DFT results

| Formula | Symmetry | Case | Functional | Remark | Surface energy [J/m²] |
|---|---|---|---|---|---|
| (001) WRh2 surface | I41/amd | 5.7 Å slab | r²SCAN | - | 3.53 |
| (010) LiCaGaN2 surface | P21/c | 3.4 Å slab | r²SCAN+D4 | - | 1.46 |
| Ba4Sr4Ca5 | I4/m | (100) surface, 22.2 Å film | vdW-DF2 | doubtful: it includes the strain energy of another functional's geometry | 0.33 |
| CaLa4Au5 | P4/mmm | (110) surface, 10.4 Å film | HSE06 | doubtful: it includes the strain energy of another functional's geometry | 0.72 |
| Hf4ZrCo5 | P4/mmm | (110) surface, 8.8 Å film | HISS | doubtful: it includes the strain energy of another functional's geometry | 2.41 |
| (110) Fr2PdH6 surface | Fm-3m | 12.8 Å slab | PBEsol | - | 0.16 |
| (110) MnGaB surface | Cmmm | 11.1 Å slab | CHGNet 0.3.0 (machine-learned potential) | - | 1.24 |
| (100) ordered GeS0.5Te0.5 surface | P21/m | 5.8 Å slab | PBEsol | doubtful: the cell's symmetry or starting geometry may have kept it from a lower structure | 0.16 |
| (11-20) Nb4AlC2P surface | P-6m2 | 6.4 Å slab | PBEsol | - | 2.78 |
| (11-20) Mg2Au4AgAl surface | R-3m | 11.4 Å slab | PBEsol | - | 1.00 |
| (11-20) CsScMnBr6 surface | P312 | 3.4 Å slab | PBEsol | - | 0.13 |
| (001) RuIr surface | Pmma | 4.7 Å slab | HISS | doubtful: it includes the strain energy of another functional's geometry | 3.05 |
| (11-20) Ir3Zn surface | P-6m2 | 4.1 Å slab | LDA | doubtful: it includes the strain energy of another functional's geometry | 3.44 |
| (11-20) Ti2InN surface | R-3m | 7.7 Å slab | HSE06 | doubtful: it includes the strain energy of another functional's geometry | 1.76 |
| (001) TaRh surface | P2/m | 11.3 Å slab | PET-MAD-S 1.6 (machine-learned potential) | - | 2.29 |
| Pb3SnS3Se | R3m | (11-20) surface, 10.4 Å film | LDA | doubtful: it includes the strain energy of another functional's geometry | 0.48 |
| CaCuSn | P4/nmm | (100) surface, 11.1 Å film | r²SCAN+D3(BJ)-ATM | - | 1.00 |
| Ta3Ru4Al | P4/mmm | (110) surface, 4.3 Å film | MACE-MPA-0 (machine-learned potential) | - | 2.02 |
| (001) CaIn3Bi2 surface | C2/c | 17.9 Å slab | HSE06 | doubtful: it includes the strain energy of another functional's geometry | 0.37 |
| Cs2KRhCl6 | Fm-3m | (110) surface, 11.2 Å film | HSE06 | - | 0.20 |
| (110) SrCu3Ge2 surface | C2/m | 3.9 Å slab | PET-OMAD-S (machine-learned potential) | - | 1.13 |
| (100) NiFe surface | P4/nmm | 3.7 Å slab | vdW-DF-cx | doubtful: it includes the strain energy of another functional's geometry | 3.17 |
| (001) Cs2VF4 surface | I4/mmm | 21.9 Å slab | r²SCAN | not the ground state | 0.11 |
| Sr8MgIn2 | Immm | (001) surface, 16.1 Å film | r²SCAN+D3(BJ) | - | 0.54 |
| (11-20) CaIrGaAl surface | R3m | 12.8 Å slab | MACE-MPA-0 (machine-learned potential) | - | 0.99 |
| (001) HfZr2 surface | Cmcm | 5.1 Å slab | PET-OMAD-S (machine-learned potential) | - | 1.52 |
| (100) Fe4CoPt3 surface | I4/mmm | 5.6 Å slab | HISS | doubtful: it includes the strain energy of another functional's geometry | 1.73 |
| (001) AgAsS surface | Pnma | 14.8 Å slab | PBEsol | - | 0.81 |
| (001) Y2NiF8 surface | C2/m | 8.6 Å slab | PBEsol+U | doubtful: it includes the strain energy of another functional's geometry | 0.70 |
| (100) NaBGeO4 surface | I-4 | 7.2 Å slab | vdW-DF-cx | doubtful: it includes the strain energy of another functional's geometry | 0.85 |
| (10-10) Hf2V3Fe surface | P63/mmc | 8.9 Å slab | HSE06 | doubtful: it includes the strain energy of another functional's geometry | 2.49 |
| (0001) Mg2PdAl surface | P63/mmc | 8.6 Å slab | PET-MAD-S 1.6 (machine-learned potential) | - | 0.92 |